{"formula": "TaGeW2Si2", "sg": "No. 38", "xc": "optB88-vdW", "mean density of states in a window of roughly ±0.2 eV centred on EF [states/eV per atom]": 0.543}
{"formula": "W2MnTe4Se2", "sg": "P3m1", "xc": "MS-PBEl", "remark": "not the ground state", "mean density of states in a window of roughly ±0.2 eV centred on EF [states/eV per atom]": 0.166, "spin polarization ratio near the Fermi energy [%]": 97.01, "maximum spin magnetic moment on a single atom [μB]": 3.474}
{"formula": "Zn6NSbBi2", "sg": "Fm-3m", "xc": "PBEsol", "remark": "doubtful", "mean density of states in a window of roughly ±0.2 eV centred on EF [states/eV per atom]": 0.471}
{"formula": "Fe3Re5", "sg": "No. 65", "case": "constrained to the Mn5Fe3 lattice", "xc": "r2SCAN", "remark": "doubtful: it relaxed to a cell whose proportions differ from the given one's by over 8%", "mean density of states in a window of roughly ±0.2 eV centred on EF [states/eV per atom]": 0.882}
{"formula": "MnTiS8", "sg": "No. 89", "xc": "r2SCAN", "mean density of states in a window of roughly ±0.2 eV centred on EF [states/eV per atom]": 0.243}
{"formula": "PtFe3", "sg": "No. 123", "experimental value": "PtFe3 (Cu3Au type, Pm-3m): ordered moment 2.7 μB (for Fe, 4.2 K, atomically ordered)", "xc": "WC", "mean density of states in a window of roughly ±0.2 eV centred on EF [states/eV per atom]": 0.979, "average Fermi velocity [10⁵ m/s]": 2.538, "spin polarization ratio near the Fermi energy [%]": -58.30, "maximum spin magnetic moment on a single atom [μB]": 2.806}
{"formula": "VReSe4", "sg": "Cm", "case": "at 4 GPa", "xc": "r²SCAN-L", "mean density of states in a window of roughly ±0.2 eV centred on EF [states/eV per atom]": 0.365}
{"formula": "Sc3Ni2Hg", "sg": "P4/mmm", "xc": "HSEsol", "mean density of states in a window of roughly ±0.2 eV centred on EF [states/eV per atom]": 0.512}
{"formula": "Fe3Si2", "sg": "No. 166", "case": "under biaxial strain of -2.25% in the (0001) plane, other dimensions fixed", "xc": "OFR2", "mean density of states in a window of roughly ±0.2 eV centred on EF [states/eV per atom]": 0.552, "spin polarization ratio near the Fermi energy [%]": -62.74, "maximum spin magnetic moment on a single atom [μB]": 1.666, "strain energy per atom [meV atom⁻¹]": 23.57, "mean biaxial stress (tension positive) [GPa]": -13.93}
{"formula": "BaPdSb", "sg": "P63/mmc", "xc": "r2SCAN", "mean density of states in a window of roughly ±0.2 eV centred on EF [states/eV per atom]": 0.787}
{"formula": "YAgCuPb", "sg": "F-43m", "xc": "rSCAN", "mean density of states in a window of roughly ±0.2 eV centred on EF [states/eV per atom]": 0.327, "average Fermi velocity [10⁵ m/s]": 8.803}
{"formula": "PtCo2FeN", "sg": "No. 123", "case": "at 9 GPa", "xc": "PBEsol", "mean density of states in a window of roughly ±0.2 eV centred on EF [states/eV per atom]": 0.856, "spin polarization ratio near the Fermi energy [%]": -52.22, "maximum spin magnetic moment on a single atom [μB]": 2.513, "magnetocrystalline anisotropy per atom (positive favours an easy axis over an easy plane) [meV atom⁻¹]": -0.030, "MAE per unit volume (positive for easy-axis anisotropy) [MJ/m³]": -0.465, "mL (most magnetic element) [μB]": 0.033}
{"formula": "PtGe3Ni2Si3", "sg": "No. 38", "case": "at 4 GPa", "xc": "PBEsol", "remark": "doubtful", "mean density of states in a window of roughly ±0.2 eV centred on EF [states/eV per atom]": 0.379}
{"formula": "GaCuInF6", "sg": "No. 149", "xc": "PBEsol", "remark": "doubtful: a missing or small moment may come from starting with too little spin, or none", "mean density of states in a window of roughly ±0.2 eV centred on EF [states/eV per atom]": 0.390}
{"formula": "LaP", "sg": "Fm-3m", "case": "on the lattice of AmP", "xc": "LDA", "mean density of states in a window of roughly ±0.2 eV centred on EF [states/eV per atom]": 0.174, "average Fermi velocity [10⁵ m/s]": 3.898}
{"formula": "Nb4Zr", "sg": "No. 12", "xc": "vdW-DF-cx", "mean density of states in a window of roughly ±0.2 eV centred on EF [states/eV per atom]": 1.582}